GGA-PBE gives L10 TaIr a lowest plasma frequency ωp along any direction of 7.39 eV, a plasma frequency maximized over polarization directions of 7.43 eV, an rms electron velocity at the Fermi level of 6.85 10⁵ m/s, a ρλ product of 6.4 10⁻¹⁶ Ω m², a best-axis resistivity scaling figure of merit ρ0 × λ of 6.3 10⁻¹⁶ Ω m² and a resistivity–mean free path product along the least favorable axis of 6.8 10⁻¹⁶ Ω m².
GGA-PBE predicts that ZrMoP (P-62m) has a lowest plasma frequency ωp along any direction of 1.77 eV, a plasma frequency maximized over polarization directions of 2.82 eV, an rms electron velocity at the Fermi level of 2.63 10⁵ m/s, a ρλ product of 29.7 10⁻¹⁶ Ω m², a best-axis resistivity scaling figure of merit ρ0 × λ of 18.7 10⁻¹⁶ Ω m² and a resistivity–mean free path product along the least favorable axis of 42.3 10⁻¹⁶ Ω m².
r²SCAN gives K₂MoAs₂ (R3̄, #148) a lowest plasma frequency ωp along any direction of 0.94 eV, a plasma frequency maximized over polarization directions of 2.93 eV, an rms electron velocity at the Fermi level of 2.27 10⁵ m/s, a ρλ product of 39.9 10⁻¹⁶ Ω m², a best-axis resistivity scaling figure of merit ρ0 × λ of 19.6 10⁻¹⁶ Ω m² and a resistivity–mean free path product along the least favorable axis of 82.4 10⁻¹⁶ Ω m².
GGA-PBE gives Mg₆NiGa₂ (P6̄2m, #189) a lowest plasma frequency ωp along any direction of 5.05 eV, a plasma frequency maximized over polarization directions of 5.57 eV, an rms electron velocity at the Fermi level of 7.16 10⁵ m/s, a ρλ product of 13.9 10⁻¹⁶ Ω m², a best-axis resistivity scaling figure of merit ρ0 × λ of 13.3 10⁻¹⁶ Ω m² and a resistivity–mean free path product along the least favorable axis of 14.3 10⁻¹⁶ Ω m².
r²SCAN predicts that PdRhO₂ (P6₃/mmc, #194) has a lowest plasma frequency ωp along any direction of 0.36 eV, a plasma frequency maximized over polarization directions of 4.06 eV, an rms electron velocity at the Fermi level of 5.82 10⁵ m/s, a ρλ product of 25.9 10⁻¹⁶ Ω m², a best-axis resistivity scaling figure of merit ρ0 × λ of 17.3 10⁻¹⁶ Ω m² and a current spin polarization (I_maj − I_min)/(I_maj + I_min) of 0.0 %.
r²SCAN gives tetragonal BaNi₂As₂ (I4/mmm, #139) a lowest plasma frequency ωp along any direction of 2.63 eV, a plasma frequency maximized over polarization directions of 5.25 eV, an rms electron velocity at the Fermi level of 4.78 10⁵ m/s, a ρλ product of 11.7 10⁻¹⁶ Ω m², a best-axis resistivity scaling figure of merit ρ0 × λ of 8.9 10⁻¹⁶ Ω m² and a resistivity–mean free path product along the least favorable axis of 31.3 10⁻¹⁶ Ω m².
r²SCAN predicts that ordered RhGa₀.₅Al₀.₅ (P4/mmm, #123) has a lowest plasma frequency ωp along any direction of 4.66 eV, a plasma frequency maximized over polarization directions of 5.09 eV, an rms electron velocity at the Fermi level of 6.96 10⁵ m/s, a ρλ product of 16.4 10⁻¹⁶ Ω m², a best-axis resistivity scaling figure of merit ρ0 × λ of 15.6 10⁻¹⁶ Ω m² and a resistivity–mean free path product along the least favorable axis of 18.3 10⁻¹⁶ Ω m².
r²SCAN gives Li₂HfH₄ (R3̄m, #166) a lowest plasma frequency ωp along any direction of 1.42 eV, a plasma frequency maximized over polarization directions of 4.49 eV, an rms electron velocity at the Fermi level of 6.53 10⁵ m/s, a ρλ product of 23.6 10⁻¹⁶ Ω m², a best-axis resistivity scaling figure of merit ρ0 × λ of 16.6 10⁻¹⁶ Ω m² and a resistivity–mean free path product along the least favorable axis of 150.0 10⁻¹⁶ Ω m².